Simulation summary

Q: What does PET-OMAD-S (machine-learned potential) give for ZrHf2CuN [P4/mmm]?
A: The elastic stiffness c44 is 51.58 GPa, the ν (Hill average) is 0.310, the longitudinal wave velocity of the polycrystalline aggregate is 4.862 km/s, the S-wave velocity of the polycrystalline material is 2.551 km/s and the ΘD (elastic) is 335.0 K.

Task: estimate the MACE-MPA-0 (machine-learned potential) result for Cs₂CdZrO₄ [I-4].
Answer: elastic stiffness c44 6.52 GPa, ν (Hill average) 0.376, longitudinal wave velocity of the polycrystalline aggregate 2.973 km/s, S-wave velocity of the polycrystalline material 1.327 km/s and ΘD (elastic) 155.9 K

Task: estimate the MACE-MPA-0 (machine-learned potential) result for Zn₂SbTe [P-6m2].
Answer: elastic stiffness c44 5.66 GPa, ν (Hill average) 0.441, longitudinal wave velocity of the polycrystalline aggregate 2.833 km/s, S-wave velocity of the polycrystalline material 0.918 km/s and ΘD (elastic) 108.2 K

Task: estimate the EAM (force field) result for MgPdAu₆ [I4/mmm].
Answer: elastic stiffness c44 45.17 GPa, ν (Hill average) 0.409, longitudinal wave velocity of the polycrystalline aggregate 3.383 km/s, S-wave velocity of the polycrystalline material 1.326 km/s and ΘD (elastic) 174.0 K

Q: What does MACE-MPA-0 (machine-learned potential) give for RhNiCu [P3m1]?
A: The elastic stiffness c44 is 77.22 GPa, the ν (Hill average) is 0.305, the longitudinal wave velocity of the polycrystalline aggregate is 5.452 km/s, the S-wave velocity of the polycrystalline material is 2.889 km/s and the ΘD (elastic) is 412.9 K.

Task: estimate the MACE-MPA-0 (machine-learned potential) result for MgGe3S2Se2 [R-3m].
Answer: elastic stiffness c44 43.87 GPa, ν (Hill average) 0.290, longitudinal wave velocity of the polycrystalline aggregate 4.875 km/s, S-wave velocity of the polycrystalline material 2.649 km/s and ΘD (elastic) 318.1 K

Task: estimate the PET-OMAD-S (machine-learned potential) result for VHfNbC₃ [P-3m1].
Answer: elastic stiffness c44 198.6 GPa, ν (Hill average) 0.234, longitudinal wave velocity of the polycrystalline aggregate 7.283 km/s, S-wave velocity of the polycrystalline material 4.294 km/s and ΘD (elastic) 644.7 K

Q: What does PET-MAD-S 1.6 (machine-learned potential) give for CuAsO₄ [I-4]?
A: The elastic stiffness c44 is 28.45 GPa, the ν (Hill average) is 0.225, the longitudinal wave velocity of the polycrystalline aggregate is 4.413 km/s, the S-wave velocity of the polycrystalline material is 2.630 km/s and the ΘD (elastic) is 368.4 K.

Q: What does PET-MAD-S 1.6 (machine-learned potential) give for Ru5Pt [P-62m]?
A: The elastic stiffness c44 is 120.7 GPa, the ν (Hill average) is 0.278, the longitudinal wave velocity of the polycrystalline aggregate is 5.730 km/s, the S-wave velocity of the polycrystalline material is 3.177 km/s and the ΘD (elastic) is 439.4 K.

Q: What does PET-MAD-S 1.6 (machine-learned potential) give for Sr₃MgAg₂ [P4/mmm]?
A: The elastic stiffness c44 is 16.28 GPa, the ν (Hill average) is 0.284, the longitudinal wave velocity of the polycrystalline aggregate is 3.202 km/s, the S-wave velocity of the polycrystalline material is 1.759 km/s and the ΘD (elastic) is 184.5 K.

Q: What does PET-OMat-S (machine-learned potential) give for TaW₂N₃ [R32]?
A: The elastic stiffness c44 is 133.7 GPa, the ν (Hill average) is 0.295, the longitudinal wave velocity of the polycrystalline aggregate is 6.038 km/s, the S-wave velocity of the polycrystalline material is 3.258 km/s and the ΘD (elastic) is 493.1 K.

Task: estimate the PET-OMAD-S (machine-learned potential) result for Mg₂Hg₃S₄Se [R3m].
Answer: elastic stiffness c44 13.11 GPa, ν (Hill average) 0.377, longitudinal wave velocity of the polycrystalline aggregate 3.614 km/s, S-wave velocity of the polycrystalline material 1.604 km/s and ΘD (elastic) 184.8 K

Q: What does rVV10 give for GeBiSe3 [P-31m]?
A: The elastic stiffness c44 is 9.46 GPa, the highest phonon frequency at q = 0 for the cell used in the calculation is 295.3 cm⁻¹ and the ν (Hill average) is 0.298.

Q: What does PET-OMAD-S (machine-learned potential) give for YSi2TaO8 [I-4m2]?
A: The elastic stiffness c44 is 92.59 GPa, the ν (Hill average) is 0.301, the longitudinal wave velocity of the polycrystalline aggregate is 7.719 km/s, the S-wave velocity of the polycrystalline material is 4.115 km/s and the ΘD (elastic) is 615.5 K.

Task: estimate the PET-MAD-S 1.6 (machine-learned potential) result for HfGeP [P4/nmm].
Answer: elastic stiffness c44 43.34 GPa, ν (Hill average) 0.254, longitudinal wave velocity of the polycrystalline aggregate 4.817 km/s, S-wave velocity of the polycrystalline material 2.767 km/s and ΘD (elastic) 351.8 K

Q: What does LDA+U give for PdO2 [R-3m] (remark: doubtful: it relaxed to a cell whose proportions differ from the given one's by over 8%)?
A: The elastic stiffness c44 is 19.29 GPa and the ν (Hill average) is 0.299.

Q: What does hybrid DFT (HSE06) give for VIrGe [F-43m]?
A: The elastic stiffness c44 is 97.04 GPa, the ν (Hill average) is 0.332, the longitudinal wave velocity of the polycrystalline aggregate is 5.449 km/s, the S-wave velocity of the polycrystalline material is 2.733 km/s and the ΘD (elastic) is 361.4 K.

Q: What does PET-MAD-S 1.6+D3(BJ) (machine-learned potential) give for Al7P2Sb5 [R3m]?
A: The elastic stiffness c44 is 28.77 GPa, the ν (Hill average) is 0.274, the empirical Vickers hardness estimate is 4.730 GPa, the longitudinal wave velocity of the polycrystalline aggregate is 5.104 km/s, the S-wave velocity of the polycrystalline material is 2.847 km/s and the ΘD (elastic) is 317.0 K.

Task: estimate the hybrid DFT (HSE06) result for Nb₂TiSiC₄ [P3m1].
Answer: elastic stiffness c44 54.96 GPa, ν (Hill average) 0.371, longitudinal wave velocity of the polycrystalline aggregate 7.379 km/s, S-wave velocity of the polycrystalline material 3.344 km/s and ΘD (elastic) 480.4 K

Task: estimate the hybrid DFT (HSE06) result for AgIr2Cu [P4/mmm].
Answer: elastic stiffness c44 64.98 GPa

Task: estimate the DFT-PBEsol result for Mo₆RuCo [Pm-3].
Answer: elastic stiffness c44 76.51 GPa, maximum site-projected spin moment 0.808 μB, ν (Hill average) 0.333, longitudinal wave velocity of the polycrystalline aggregate 6.333 km/s, S-wave velocity of the polycrystalline material 3.172 km/s and ΘD (elastic) 433.9 K

Q: What does PET-OMAD-S (machine-learned potential) give for RbKLiRhH6 [P3m1]?
A: The elastic stiffness c44 is 4.22 GPa, the ν (Hill average) is 0.263, the longitudinal wave velocity of the polycrystalline aggregate is 3.229 km/s, the S-wave velocity of the polycrystalline material is 1.832 km/s and the ΘD (elastic) is 249.9 K.

Task: estimate the MACE-MPA-0 (machine-learned potential) result for Ta₂W₂Nb [I4mm].
Answer: elastic stiffness c44 52.94 GPa, ν (Hill average) 0.366, longitudinal wave velocity of the polycrystalline aggregate 4.766 km/s, S-wave velocity of the polycrystalline material 2.191 km/s and ΘD (elastic) 284.1 K

Task: estimate the MACE-MPA-0 (machine-learned potential) result for Sr₃La₄O₉ [R32].
Answer: elastic stiffness c44 22.93 GPa, ν (Hill average) 0.347, longitudinal wave velocity of the polycrystalline aggregate 4.965 km/s, S-wave velocity of the polycrystalline material 2.400 km/s and ΘD (elastic) 301.5 K

Task: estimate the MACE-MPA-0 (machine-learned potential) result for CsKTe [R-3m].
Answer: elastic stiffness c44 4.92 GPa, ν (Hill average) 0.332, longitudinal wave velocity of the polycrystalline aggregate 2.311 km/s, S-wave velocity of the polycrystalline material 1.158 km/s and ΘD (elastic) 103.4 K

Q: What does SevenNet-0 (machine-learned potential) give for NaSc₂BiO₆ [R3]?
A: The elastic stiffness c44 is 46.89 GPa, the ν (Hill average) is 0.311, the longitudinal wave velocity of the polycrystalline aggregate is 5.741 km/s, the S-wave velocity of the polycrystalline material is 3.005 km/s and the ΘD (elastic) is 423.8 K.

Q: What does PET-OMat-S (machine-learned potential) give for NaScS₂ [P-3m1]?
A: The elastic stiffness c44 is 20.78 GPa, the ν (Hill average) is 0.251, the longitudinal wave velocity of the polycrystalline aggregate is 5.871 km/s, the S-wave velocity of the polycrystalline material is 3.384 km/s and the ΘD (elastic) is 407.4 K.

Q: What does SevenNet-l3i5 (machine-learned potential) give for Cd₄BeS₅ [I-4m2]?
A: The elastic stiffness c44 is 22.73 GPa, the ν (Hill average) is 0.360, the longitudinal wave velocity of the polycrystalline aggregate is 4.380 km/s, the S-wave velocity of the polycrystalline material is 2.046 km/s and the ΘD (elastic) is 239.4 K.

Q: What does PET-MAD-S 1.6 (machine-learned potential) give for K₆OPo₂ [P-3m1]?
A: The elastic stiffness c44 is 8.89 GPa, the ν (Hill average) is 0.234, the longitudinal wave velocity of the polycrystalline aggregate is 2.943 km/s, the S-wave velocity of the polycrystalline material is 1.734 km/s and the ΘD (elastic) is 176.7 K.

Q: What does PET-OMat-S (machine-learned potential) give for Cd₃Mg₃S₄Te₂ [P3m1]?
A: The elastic stiffness c44 is 12.53 GPa, the ν (Hill average) is 0.349, the longitudinal wave velocity of the polycrystalline aggregate is 4.065 km/s, the S-wave velocity of the polycrystalline material is 1.959 km/s and the ΘD (elastic) is 215.9 K.

Task: estimate the PET-OMat-S (machine-learned potential) result for RbNaLiSb [R3m].
Answer: elastic stiffness c44 3.24 GPa, ν (Hill average) 0.246, longitudinal wave velocity of the polycrystalline aggregate 2.867 km/s, S-wave velocity of the polycrystalline material 1.663 km/s and ΘD (elastic) 166.0 K

Task: estimate the rigid-ion Morse (force field) result for Mg₄ZnO₅ [I4/mmm].
Answer: elastic stiffness c44 108.4 GPa, ν (Hill average) 0.251, longitudinal wave velocity of the polycrystalline aggregate 8.510 km/s, S-wave velocity of the polycrystalline material 4.910 km/s and ΘD (elastic) 768.1 K